Cd(0001) on MgSiN2(100) (β-NaFeO2 structure)
functional: r²SCAN+rVV10
interlayer distance at the interface: 2.64 Å

CaO(001) with an In(101) overlayer
functional: r²SCAN+rVV10
interlayer distance at the interface: 2.78 Å

Ti-terminated Ti2AlN(0001) with an Au(111) overlayer
functional: r²SCAN+rVV10
interlayer distance at the interface: 2.15 Å

Co(0001) on Al-ended LiAlO2(101) (γ-LiAlO2 structure)
functional: r²SCAN+rVV10
interlayer distance at the interface: 1.59 Å

rutile-type GeO2(100) with an Ir(111) overlayer
functional: r²SCAN+rVV10
interlayer distance at the interface: 2.01 Å

ScB2(10−11) with an Ir(111) overlayer
functional: r²SCAN+rVV10
interlayer distance at the interface: 1.79 Å

WO2(100) with a Pt(111) overlayer
functional: r²SCAN+rVV10
interlayer distance at the interface: 2.08 Å

ZrC(110) with a Cu(001) overlayer
functional: r²SCAN+rVV10
interlayer distance at the interface: 1.85 Å